Calculated properties

| Crystal | Functional | Result |
|---|---|---|
| La–GaP(110) junction with 3 ML of AlP inserted at the interface | Our DFT code (r2SCAN) | electron barrier 1.28 eV |
| type-B CoSi2/Si interface with 1/3 ML P in plane 2 and a doping concentration of 2.05 × 10²⁰ cm⁻³ | Our DFT code (PBE) | electron barrier 0.0893 eV; work of separation 2.61 J/m²; Fermi level's depth in the slab's own bands 0.00 eV; log10 of the n-type contact resistivity -9.18 Ω cm² |
| Y3Si5/Si interface with 1/3 ML B in plane 2 and a doping concentration of 3 × 10²⁰ cm⁻³ | PBEsol interface lineup with HSE06 bulk band edges including spin-orbit coupling | electron barrier 0.764 eV |
| type-B NiSi2/Si interface with 1/3 ML Sn in plane 1 and a doping concentration of 2.5 × 10²⁰ cm⁻³ | Our DFT code (PBE) | electron barrier 0.388 eV; work of separation 2.22 J/m²; Fermi level's depth in the slab's own bands 0.00 eV; log10 of the p-type contact resistivity -8.90 Ω cm² |
| Au–Si–GaAs(110) junction with 2 atomic planes of Si | Our DFT code (r2SCAN) | electron barrier 1.06 eV |
| Zr3Si5/Si interface with 1/3 ML B in plane 2 and a doping concentration of 2.5 × 10²⁰ cm⁻³ | VASP (PBE) | electron barrier 0.211 eV; Fermi level's depth in the slab's own bands 0.00 eV; log10 of the p-type contact resistivity -8.63 Ω cm² |
| Ir–Si–GaP(110) junction with 3 atomic planes of Si | Our DFT code (LDA) | electron barrier 1.56 eV; log10 of the density of mid-gap states 13.25 per eV and cm²; work of separation 3.09 J/m² |
| Ti–GaP(110) junction with 1 ML of AlP inserted at the interface | Our DFT code (r2SCAN) | electron barrier 1.38 eV |